First-principles data

[r²SCAN+rVV10] CuAl3P2Se2 (space group #115): volume = 20.9 Å³/atom
[DFT-r2SCAN] CdIn2SiAs4 (space group #121): density = 5.31 g/cm³, decomposition energy (negative if stable) = 5 meV per atom, E_coh = 3.04 eV per atom
[DFT-HSE06] ZrPdSn (space group F-43m): magnetic moment per atom = 0.00 μB/atom
[DFT-r2SCAN] Th2AlSi2 (space group #71): density = 8.13 g/cm³, decomposition energy (negative if stable) = -16 meV per atom, E_coh = 5.62 eV per atom, density of states at the Fermi level = 0.50 per eV per atom
[DFT-r2SCAN] L21 ThAu2In, (110)-oriented surface: vacuum work function = 3.97 eV
[DFT-r2SCAN] Li2SrSnSe4 (space group I-42m): compression modulus = 35 GPa
[DFT-r2SCAN] CaY2Te2Se2 (space group #10): density = 4.71 g/cm³, decomposition energy (negative if stable) = 22 meV per atom, E_coh = 4.82 eV per atom
[DFT-r2SCAN] cubic perovskite magnesium metastannate, (210)-oriented surface: surface formation energy = 0.30 J m⁻²